{"formula": "monoclinic HfO2", "sg": "P21/c", "case": "In on Hf's site next to Sn on Hf's site, charge 0, spin 1/2, about C1 symmetry", "xc": "DD-PBE0 on HSE06 geometries", "remark": "a lower, rearranged state exists", "net spin on all the Hf atoms [electrons]": -0.03, "net spin on all the In atoms [electrons]": 0.00, "net spin on all the O atoms [electrons]": 1.03, "net spin on all the Sn atoms [electrons]": 0.00}